Crystal; Symmetry; Case; Theory; Quadrupole coupling eQVzz/h of ¹⁴N [MHz]; Net spin on the atom (in its Voronoi cell) [electrons]
GaN; -; complex formed by a cadmium dopant on a gallium site and a zinc dopant on a gallium site, charge 0, spin 1, about C1 symmetry, nucleus: N with 3 Ga at 1.94 to 1.95 Å and 1 Cd at 2.23 Å, 3.57 Å from the atom with the most spin; r²SCAN on HSE06 geometries; 1.20; 0.289
h-BN; P63/mmc; B on N's site next to N on B's site, at the measured lattice, charge +1, spin 1/2, about Cs symmetry, nucleus: N with 3 B at 1.44 to 1.50 Å, 2.65 Å from the atom with the most spin; r²SCAN on HSE06 geometries; 0.21; 0.053
AlN; -; complex formed by a calcium dopant on an aluminum site and a zinc dopant on an aluminum site, charge -1, spin 1/2, about Cs symmetry, nucleus: N with 2 Al at 1.85 to 1.86 Å, 1 Zn at 2.03 Å and 1 Ca at 2.19 Å, with the most spin; r²SCAN on HSE06 geometries; 4.63; 0.677